DFT results

With r2SCAN+rVV10, we obtain for Tl4OIF (P21/m) an electric field gradient Vzz at O of -1.67 ×10²¹ V/m², a (Vxx − Vyy)/Vzz at the O site of 0.22, an absolute value of the nuclear quadrupole coupling constant of oxygen of 1.03 MHz, a frequency of the uppermost O NQR line of 0.307 MHz, an electric field gradient Vzz at I of -9.12 ×10²¹ V/m² and a (Vxx − Vyy)/Vzz at the I site of 0.21.
With r²SCAN, we obtain for Pt₂Rh₂Ti₃ (C2/m, no. 12) an average interband dielectric loss factor ε″ over the 800–2500 nm band of 40.
Calculations on MnVP₂ (Pmc2₁, no. 26) with r²SCAN yield a shear modulus of 87.4 GPa, a Young modulus of 188 GPa, a Poisson's ratio σ of 0.07, a calculated density of 5.03 g/cc, a B of 71.8 GPa and an AU of 0.74.
Calculations on Zn₂RuY₃ (P4/mmm, no. 123) with r²SCAN yield a calculated band gap of 0.0 eV.